Task: estimate the RPBE//rev-vdW-DF2 result for a (110)-oriented NiSi surface in Pnma (outer planes as cut: Ni2/Si/Si/Ni at depths of 0.0/0.5/0.9/1.4 Å, axes: 5.2 × 3.4 × 5.6 Å) (remark: not checked against measurements).
Answer: E_surf (at mid-range chemical potentials) 1.90 J/m2

Q: What does r2SCAN give for an O atom (of a hydroxyl; neighbours Zn at 1.96 Å (which has 4 O), In at 2.22 Å (6 O); H at 0.968 Å; 0.97 Å from the defect) at interstitial H (charge -1; as a hydroxyl; nearest metals Zn at 2.4 Å, Ga at 2.9 Å, In at 2.9 Å, In at 2.9 Å and In at 3.0 Å) in a-InGaZnO (In:Ga:Zn = 2:1:1) (remark: such values missed their lab check; a learned potential made the glass; it may ionize in a larger cell; metals trap two of the electrons, and in HSE06 such forms are almost never as stable as charge +1)?
A: The C_Q (e²qQ/h) of ¹⁷O is -6.38 MHz and the EFG asymmetry parameter η is 0.39.

Q: What does HISS give for N on O's site in amorphous InGaZnO4 (cooled at 3 K/ps) (at an O site originally bonded to In at 2.06 Å, In at 2.09 Å, In at 2.10 Å) (remark: a learned potential made the glass; not checked against measurements, and a related check on crystals missed; a single hole may be bound too weakly; one site in one model)?
A: The U_eff is 1.21 eV.

Q: What does rev-vdW-DF2 give for the band of the O-H stretch of hydrogen-bonded OH bonded to Si (the highest in wavenumber of 3 such; one mode per cell) at the reacting site before the step O-H* + O-SiMe2(NMe2)* → (O)2SiMe2* + HNMe2 (earlier: SiMe2(NMe2)2 binds at O-H and loses NMe2 as HNMe2) on amorphous SiO2 with 4.1 OH per nm² (1.5 nm² cell) (remark: one small patch, and a learned potential made the glass)?
A: The average length of the stretching bonds is 0.981 Å.